{"compound": "Li2W4O13", "space_group": "C2", "method": "DFT-r2SCAN", "net magnetic moment μ [Bohr magnetons per atom]": 0.00}
{"compound": "GeSb2O6", "space_group": "#149", "method": "DFT-r2SCAN", "conduction-band density of states effective mass [m_0]": 0.42, "smallest principal value of the conduction-band effective mass tensor [m_0]": 0.39, "electron effective mass in the heaviest direction [m_0]": 0.54, "splitting between the lowest and next conduction bands at the conduction band minimum [eV]": 1.72, "density of states effective mass of holes m_dh [m_0]": 0.89, "m_h* along the lightest direction [m_0]": 0.45}
{"compound": "PbHg2SeS2", "space_group": "#160", "method": "HSE06+D3", "theoretical energy band gap [eV]": 1.16}
{"compound": "NbMnSi", "space_group": "#189", "method": "DFT-r2SCAN", "crystal density [g/cm^3]": 6.78, "energy above the lowest-energy combination of other phases [meV per atom]": 11, "crystal binding energy relative to isolated atoms [eV per atom]": 5.38, "D(E_F) [per eV per atom]": 0.56}
{"compound": "Hg2(CN2)Cl2", "space_group": "#14", "method": "DD-r2SCANH with spin-orbit coupling", "energy by which the lowest direct gap exceeds the band gap with the DD-r2SCANH functional [eV]": 0.00}
{"compound": "CaCuAs", "space_group": "#194", "system": "temperature: 300", "method": "Boltzmann equation in r2SCAN", "r2SCAN direction-averaged lattice thermal conductivity κ_L at 300 K [W/m·K]": 5.24}
{"compound": "TlIn3I4", "space_group": "#6", "method": "r2SCAN+rVV10", "conduction-band density of states effective mass [m_0]": 0.44, "smallest principal value of the conduction-band effective mass tensor [m_0]": 0.19, "electron effective mass in the heaviest direction [m_0]": 0.51, "splitting between the lowest and next conduction bands at the conduction band minimum [eV]": 0.98, "density of states effective mass of holes m_dh [m_0]": 0.77, "m_h* along the lightest direction [m_0]": 0.17}
{"compound": "Na3NO4", "space_group": "#8", "method": "DFT-r2SCAN", "mean atomic volume [Å³/atom]": 11.6}
{"compound": "Sn4Br7Cl", "space_group": "#6", "method": "r2SCAN+rVV10", "ΔH_f [eV per atom]": -0.87}
{"compound": "SrInGaTe4", "space_group": "I222", "system": "element: Sr", "method": "PET-MAD, harmonic (on a structure that the potential relaxed and DFT didn't)", "minimum optical mode frequency at Γ from a machine-learning force field (MLFF, imaginary modes negative) [1/cm]": 44, "highest Γ-point phonon frequency without LO-TO splitting (machine-learning potential) [1/cm]": 212, "MLIP-predicted frequency of the softest cell-doubling mode (negative for an unstable mode) [1/cm]": 31, "most negative phonon frequency (MLIP, 0 if no imaginary modes) [1/cm]": 0, "highest phonon wavenumber calculated with a machine-learning force field [1/cm]": 217, "first moment of the normalised phonon DOS from a machine-learned potential [1/cm]": 104}
{"compound": "HAsO2", "space_group": "#7", "method": "DFT-HSE06", "theoretical energy band gap [eV]": 5.56}
{"compound": "Mg5CuHg3", "space_group": "#162", "method": "DFT-r2SCAN", "net magnetic moment μ [Bohr magnetons per atom]": 0.00}
{"compound": "CeGeO4", "space_group": "#141", "method": "DFT-r2SCAN", "ΔH_f [eV per atom]": -2.73}
{"compound": "PtHfO4", "space_group": "#65", "method": "DFT-r2SCAN", "crystal density [g/cm^3]": 10.30, "energy above the lowest-energy combination of other phases [meV per atom]": 54, "crystal binding energy relative to isolated atoms [eV per atom]": 6.06}
{"compound": "Ni2Cr2S5", "space_group": "#12", "method": "r2SCAN, averaged at 300 K", "mean hole effective mass m_h* [m_0]": 1.23}
{"compound": "Mg3NiPd2Sn3", "space_group": "#119", "method": "DFT-r2SCAN", "crystal density [g/cm^3]": 6.43, "energy above the lowest-energy combination of other phases [meV per atom]": 7, "crystal binding energy relative to isolated atoms [eV per atom]": 3.54, "D(E_F) [per eV per atom]": 0.45}